Computed values

[DFT (r2SCAN)] Ca-Zn-Sn compound CaZnSn (P63/mmc, #194), (0001) slab, Ca termination above ZnSn and, on the other side, ZnSn termination above Ca: average surface energy of the two slab faces = 1.07 J/m², average isotropic surface stress (positive = tensile) = -0.5 N/m
[DFT (r2SCAN)] gallium aluminum arsenide GaAl3As4 (P-43m, #215), (210) slab, Ga (out of GaAl) termination above half a layer of As, half a layer of Al and 2 As and, on the other side, half a layer of Al termination above half a layer of As, Al (out of GaAl) and 2 As: average surface energy of the two slab faces = 1.00 J/m², unoccupied surface-state position below the conduction band edge = 0.18 eV, average isotropic surface stress (positive = tensile) = 0.2 N/m
[DFT (r2SCAN)] Ti-Fe-Al compound Ti4Fe5Al (P4/mmm, #123), (100) slab, Ti4Al termination above 5 Fe and, on the other side, 5 Fe termination above Ti4Al: average surface energy of the two slab faces = 3.43 J/m², average isotropic surface stress (positive = tensile) = 2.4 N/m
[DFT (r2SCAN)] Ge7Si9 (10-4) surface (P1, #1), Ge4Si4 termination above Ge3Si5 and, on the other side, Ge3Si5 termination above Ge4Si4: average surface energy of the two slab faces = 1.41 J/m², average isotropic surface stress (positive = tensile) = 0.8 N/m
[DFT (r2SCAN)] gamma-Ti3O5 (C2/c), (001) surface, ending in O over Ti and O: average surface energy of the two slab faces = 1.38 J/m², average isotropic surface stress (positive = tensile) = 0.0 N/m
[DFT (r2SCAN)] Fe2VAl (Fm-3m), (100) surface, ending in VAl over 2 Fe and, on the other side, ending in 2 Fe over VAl: average surface energy of the two slab faces = 3.84 J/m², average isotropic surface stress (positive = tensile) = 3.6 N/m
[r²SCAN+U] barium molybdenum oxide BaMoO3 (Cm, #8), (001) slab, Mo termination above BaO3 and, on the other side, 3 O termination above Ba: average surface energy of the two slab faces = 0.81 J/m², average isotropic surface stress (positive = tensile) = -1.2 N/m
[DFT (r2SCAN)] thulium manganese germanide TmMnGe (P-62m, #189), (10-10) slab, Mn termination above TmMnGe and, on the other side, Ge termination above Tm: average surface energy of the two slab faces = 1.51 J/m², average isotropic surface stress (positive = tensile) = 0.8 N/m
[r²SCAN+rVV10] silver indium gallium selenide Ag3InGa2Se6 (I-4, #82), (105) slab, Se termination above Ga, Se and InSe and, on the other side, Ag termination above Se: average surface energy of the two slab faces = 0.50 J/m², average isotropic surface stress (positive = tensile) = 0.3 N/m
[DFT (r2SCAN)] U2N2Se (0001) surface (P-3m1, #164), Se termination above U and, on the other side, U termination above N: average surface energy of the two slab faces = 1.37 J/m², average isotropic surface stress (positive = tensile) = -1.0 N/m
[DFT (r2SCAN)] Tb-Pt-Ga compound Tb4PtGa12 (Im-3m, #229), (110) slab, 2 Ga termination above Tb2Ga2 and, on the other side, 2 Ga termination above Tb2PtGa2: average surface energy of the two slab faces = 1.17 J/m², average isotropic surface stress (positive = tensile) = 0.5 N/m
[DFT (r2SCAN)] La-Y-Ni-Pd compound LaYNiPd (Amm2, #38), (011) slab, La termination above Ni and, on the other side, Y termination above Pd: average surface energy of the two slab faces = 1.20 J/m², average isotropic surface stress (positive = tensile) = 1.6 N/m
[r²SCAN+rVV10] Ba5Cd2Sb4O2 (001) surface (C2/m, #12), Cd termination above Sb and, on the other side, Ba termination above O: average surface energy of the two slab faces = 0.57 J/m², average isotropic surface stress (positive = tensile) = 0.1 N/m
[DFT (r2SCAN)] neodymium beryllium chromium sulfide Nd3BeCrS7 (P63, #173), (11-21) slab, Nd termination above S and 2 S and, on the other side, S termination above NdBeS2: average surface energy of the two slab faces = 0.69 J/m², average isotropic surface stress (positive = tensile) = 0.6 N/m
[DFT (r2SCAN)] copper scandium oxide Cu2ScO4 (I41/a, #88), (211) slab, O termination above O and ScO and, on the other side, Cu termination above O: average surface energy of the two slab faces = 1.35 J/m², average isotropic surface stress (positive = tensile) = 3.0 N/m
[DFT (r2SCAN)] L21 Co2NbGa (111) surface, Nb termination above Co and, on the other side, Co termination above Ga: average surface energy of the two slab faces = 2.81 J/m², average isotropic surface stress (positive = tensile) = 3.5 N/m